Simulation summary

Compound & System & Method & Result \\
\hline
(111)-oriented silicon in which every top surface atom carries one H atom & etch step (*Si)SiI3 + HF(g) + H2O(g) → *SiH + H2O(g) + SiI3F(g) (HF breaking the last Si-Si back bond, with H2O as the proton's relay), in-plane cell area of 1.15 nm² & r2SCAN+rVV10 & zero-point correction to the co-adsorption energy of both molecules before reaction 0.14 eV; zero-point correction to the reaction energy (from the separated reactants to the separated products) 0.02 eV \\
the gas-phase reaction Ge(NEtMe)2 → Ge(NHMe)(NEtMe) + C2H4 & - & PBE0-D3(BJ) & magnitude of the transition state's imaginary frequency 802 cm-1; C-H distance in the transition state (breaking bond) 1.762 Å; N-C distance in the transition state (breaking bond) 1.543 Å; N-H distance in the transition state (forming bond) 1.129 Å \\